DFT results

Q: What does HSE06 give for orthorhombic PtRhCu₂ (space group Cmmm)?
A: The mean atomic volume is 13.3 A^3/atom.

Q: What does PBE0-1/3 give for NiZrF6 (space group Fm-3m) (-0.75% biaxial strain in the (001) plane)?
A: The net magnetic moment μ is 0.25 μ_B/atom.

Task: estimate the r2SCAN+SOC result for MgCdInBi (space group Pmmm) (-1.6% uniaxial strain along [001]).
Answer: mean atomic volume 25.5 A^3/atom

Task: estimate the PBEsol result for hexagonal Hf₂GaN (space group P6₃/mmc) (remark: without LO-TO splitting).
Answer: top zone-centre optical mode 549 cm⁻¹